First-principles data

[PBEsol] rock salt zirconium nitride, phosphorus on the nitrogen site, 1 out of 16: ΔE_sub = 3.25 eV
[PBE] ZnTiO2Cl2, sulfur on the chlorine site (next to 2 Ti) in a sheet, 1 out of 8: ΔE_sub = 2.44 eV